Compound  Symmetry  Case  Theory  Remark  Electron effective mass [m0]
Ag2ZnIn2S5  Cm  -  optPBE-vdW  doubtful: the gap is so narrow that the bands may be inverted  0.09
Mg3HfTiMnN6  C2  -  HSE12  doubtful  0.44
Pt3NiTi4Ge4  P-43m, No. 215  -  r²SCAN  -  1.25
ordered In0.75Al0.25P0.5Sb0.25As0.25  Cm, No. 8  -  LDA  doubtful: the gap is so narrow that the bands may be inverted  0.05
HgIn2PbI2Cl2  Cm  -  r²SCAN  -  0.40
Sn2RbKSO2  C2/m, No. 12  -  r²SCAN  -  0.15
Hg2AuAg3O8  P-1, No. 2  -  PBEsol  -  1.23
Mo4S3Te5  Cm  -  GLLB-SC  -  0.84
KFeGaH6  C2  -  v2-sregTM  -  1.31
KInO2  P63/mmc  -  PBEsol  -  0.31
Ga2Te5  C2/m, No. 12  -  r2SCAN+D3(BJ)  -  0.42
Sn3Zr2Se10  C2/m, No. 12  -  r2SCAN+rVV10+SOC  -  0.73
InGeTe3  P-31m, No. 162  -  r2SCAN+rVV10  -  0.38
perovskite GaYO3  -  -  PBEsol  -  0.46
Na2ReI6  P-31m  -  LDA  not the ground state  0.83
Sr5N2S2  C2/m, No. 12  -  LDA  -  0.27
ordered GaSe0.125S0.875  Cm, No. 8  -  r2SCAN+D3(BJ)  doubtful  0.54
BaSr3Ca4Sn4  Pm  -  PBEsol  doubtful: the gap is so narrow that the bands may be inverted  0.17
CdSiAsP  I212121, No. 24  -  HISS  -  0.31
CaYCuTe3  P21/m  -  PBEsol  doubtful: the gap is so narrow that the bands may be inverted  0.35
H4MnS2Cl2  C2/m, No. 12  -  r2SCAN+D3(BJ)  -  1.24
CdSn2I6  C2/m  -  rVV10  -  0.34
ordered CuAl0.25Ga0.75O2  C2/m, No. 12  -  r²SCAN  -  0.52
SiSe2  P-4m2, No. 115  2D sheet, 1 layer  r2SCAN+D3(BJ)  -  0.24